Simulation summary

With PBEsol, we obtain for Ta₃VN₄O₄ (Cm) (+3% uniaxial deformation along [010]) a strain energy per atom of 9.324 meV/atom and an applied uniaxial stress (σ > 0 for tension) of 8.086 GPa.
With PBEsol, we obtain for Sc₂AlN₃ (P3̄m1) an elastic constant C33 of 484.0 GPa and an elastic constant C44 of 147.0 GPa.
Calculations on In₄AlN₂Sb₃ (R3m) with PBE yield a cell volume per atom of 26.3 Å^3/atom.
Calculations on TiCoCuNi (P4mm) with PBEsol yield a largest single-site spin moment (m_max) of 0.375 μ_B, a ħω_p (directional average) of 2.322 eV, a basal-plane Drude plasma energy ħω_p of 2.438 eV, an ω_p ∥ c of 2.070 eV, a ⟨ρλ⟩ (orientational average) of 21.27 10⁻¹⁶ Ω m² and a resistivity–mean free path product in the basal plane of 17.82 10⁻¹⁶ Ω m².
Calculations on FeCoSi₄ (R3̄m) (P = 5 GPa) with PET-OMat-S (machine-learned potential) yield a cell volume per atom of 12.6 Å^3/atom.
Calculations on ordered ZnS₀.₈Se₀.₂ (I4̄m2) with r2SCAN yield a hole conductivity effective mass (directional harmonic mean) of 0.419 m0.
Calculations on TaIrCo₂ (P4/mmm) with PBEsol yield a N(E) within ~0.2 eV of E_F of 0.802 states/eV per atom, an average band velocity magnitude at E_F of 3.114 10⁵ m/s, a G_H of 166.6 GPa, a Young's modulus (Voigt–Reuss–Hill average) of 421.4 GPa, an elastic constant C11 of 459.8 GPa and an elastic constant C12 of 251.9 GPa.
With PET-OMat-S+D3(BJ) (machine-learned potential), we obtain for cinnabar (HgS) (P3221) (-1% biaxial strain in the (0001) plane) a strain energy per atom of 0.578 meV/atom and an average in-plane stress (tensile positive) of -0.405 GPa.